Q: What does r2SCAN+rVV10 give for SiMe3Cl adsorbed on hydroxylated monoclinic ZrO2(001), with 7.5 bridging OH per nm² (intact molecule, surface coverage 0.93 nm^-2) (remark: at best metastable, as a reacted form is lower in r2SCAN+rVV10)?
A: The shortest Cl(adsorbate)-Zr(surface) bond length is 3.20 angstrom, the min. d(H···Cl), H-bond with surface O-H as the donor is 2.52 angstrom and the largest Si-Cl bond length change, adsorbed minus free molecule is 0.043 angstrom.